Computed values

Sr₂OSe (Cmcm, No. 63); HSE06 hybrid DFT; formation enthalpy -2.42 eV per atom
Pb₅SnSe₈ (C2/m, No. 12); MACE-MPA-0 (machine-learned potential) (remark: doubtful: it includes the strain energy of another functional's geometry); formation enthalpy -0.41 eV per atom